Calculated properties

When the gas-phase dissociative ionization e⁻ + Si2H5(NiPr2) → NiPr2⁺ (rearranged) + Si2H5 + 2 e⁻ (parent molecule: (diisopropylamino)disilane) is calculated with CCSD(T)//ωB97X-D3(BJ) (remark: not checked against measurements), the thermochemical threshold at 0 K is 8.77 eV.
We ran DFT (LDA) on Ca/Hf co-doped rocksalt AlN with 4.17% Ca and 4.17% Hf on the cation sites (stress-free, one quasi-random Al44Ca2Hf2N48 cell) (remark: not checked against measurements) and found that its lattice parameter a is 4.079 angstrom.